DFT results

Cs2K2Ta3BiO12 in Fmmm, #69 by MACE-MPA-0 (machine-learned potential) (remark: doubtful: the cell and its end members may not have kept one structure) => energy of mixing from K4Ta3BiO12 and Cs4Ta3BiO12 in the Im-3m structure 10.60 meV/atom